Task: estimate the r2SCAN+rVV10 result for the reaction Ru(dmbd)(CO)3 → Ru(dmbd)(CO)2* + CO (Ru(dmbd)(CO)3 = tricarbonyl(2,3-dimethylbutadiene)ruthenium) at a full inhibitor layer of (dimethylamino)trimethylsilane (bound by SiMe3(NMe2) + H* → SiC3H9* + C2H7N; 2.8 per nm²), less one molecule per cell, on amorphous SiO2 with 4.1 OH per nm² (1.45 nm² cell) (remark: not checked against measurements; a spectator ligand has slipped on or left its metal; one patch of a glass that a learned potential made; the slab has a lower form).
Answer: reaction energy (from the separated reactants to the separated products) 1.92 eV

Q: What does r2SCAN with half a core hole give for an O atom (neighbours Zn at 1.95 Å (which has 5 O), Zn at 1.96 Å (4 O), Zn at 1.97 Å (5 O), Zn at 1.97 Å (4 O)) in amorphous In-Zn oxide (In:Zn = 1:3) (defect-free, quenched sample 2, 1 eV broadening, energy scale calibrated to ZnO's measured peak) (remark: such values missed their lab check; a learned potential made the glass)?
A: The onset of the O K-edge absorption (where the cross-section reaches 0.25 Mb) is 532.17 eV, the centroid of the O K-edge absorption (over 528 to 548 eV) is 539.02 eV, the peak energy of the O K-edge absorption (1st of 2 peaks) is 537.2 eV and the peak energy of the O K-edge absorption (2nd of 2 peaks) is 543.4 eV.

Task: estimate the harmonic transition-state theory on optB88-vdW//rev-vdW-DF2 result for the reaction Ti(CH3)Cl2* + AlH3Cl* → TiH(CH3)Cl2* + AlH2Cl* on Al-terminated Al3Ti(110) (remark: the same calculation in rev-vdW-DF2 missed its lab check on barriers).
Answer: log10 of the forward rate constant in s⁻¹ (200 °C, per site at unit coverages) 10.2, log10 of the forward rate constant in s⁻¹ (300 °C, per site at unit coverages) 10.6, log10 of the forward rate constant in s⁻¹ (400 °C, per site at unit coverages) 11.0 and log10 of the backward rate constant in s⁻¹ (300 °C, per site at unit coverages) 6.7

Q: What does rev-vdW-DF2 give for S on O's site in free-standing monolayer SnO (remark: such values missed their lab check)?
A: The transition level above valence band (+1/0) is -0.30 eV, the transition level below conduction band (+1/0) is 3.35 eV, the transition level relative to the vacuum level (+1/0) is -5.88 eV, the transition level above valence band (0/-1) is 2.77 eV, the transition level below conduction band (0/-1) is 0.27 eV and the transition level relative to the vacuum level (0/-1) is -2.81 eV.

Task: estimate the r2SCAN meta-GGA result for HfO2 in the tetragonal P42/nmc structure with Gd replacing 6.25% of the cations, charge-balanced by vacancies on 1.56% of the O sites (coherent with the (001) plane of the polar phase at +2% biaxial strain, in its own most stable orientation, one SQS supercell (Hf30Gd2O63)) (remark: the same calculation in r2SCAN+rVV10 missed its lab check; the tetragonal cell is distorted, and is tetragonal only on average).
Answer: mean static permittivity (at fixed strain) 26.4, static permittivity normal to the film (at fixed strain, with its fourfold axis in the film's plane) 27.5, lowest principal static permittivity (at fixed strain) 17.2, middle principal static permittivity (at fixed strain) 27.0 and highest principal static permittivity (at fixed strain) 35.1

Task: estimate the transition-state theory on r2SCAN+rVV10 result for the reaction [C6H5N]H* + Hf(NMe2)4 → [C6H5N]Hf(NMe2)3* + HNMe2 (Hf(NMe2)4 = tetrakis(dimethylamido)hafnium) at a full inhibitor layer of aniline (bound by aniline → C6H6N* + H*; 4.5 per nm²), less one molecule per cell, on bare C54 TiSi2(001) surface (1.57 nm² supercell, gas pressure 10 Pa) (remark: not checked against measurements; the slab has a lower form; with estimated vibrations).
Answer: Arrhenius activation energy of the reaction from the adsorbed state (250 °C) 1.55 eV, log10 of the prefactor of the reaction from the adsorbed state in s⁻¹ (250 °C) 8.1, log10 of the rate constant of the reaction from the adsorbed state in s⁻¹ (250 °C) -6.9 and log10 of the reverse rate constant in s⁻¹ (250 °C) 12.0

Task: estimate the r2SCAN meta-GGA result for C on O's site in monoclinic HfO2 (P21/c) (charge +4, at a 3-fold site of O, C1 symmetry, atom: the defect's C, with 2 O and 2 Hf as neighbours).
Answer: single-atom (Einstein) wavenumber (stiffest axis, with all other atoms held) 1081 cm-1, single-atom (Einstein) wavenumber (middle axis, with all other atoms held) 989 cm-1 and single-atom (Einstein) wavenumber (softest axis, with all other atoms held) 519 cm-1

Q: What does harmonic transition-state theory on r2SCAN+rVV10//rev-vdW-DF2 give for the surface reaction Al(CH3)Br2_ads → Al(CH3)Br_ads + Br_ads on Al3Sc(111), Al/Sc termination (remark: the same calculation in rev-vdW-DF2 missed its lab check on barriers)?
A: The log10 of the forward rate constant in s⁻¹ (200 °C) is 10.8, the log10 of the forward rate constant in s⁻¹ (300 °C) is 11.0, the log10 of the forward rate constant in s⁻¹ (400 °C) is 11.2, the log10 of the backward rate constant in s⁻¹ (300 °C, per site at unit coverages) is 8.9 and the log10 of the reaction probability per collision from the gas (300 °C) is 0.0.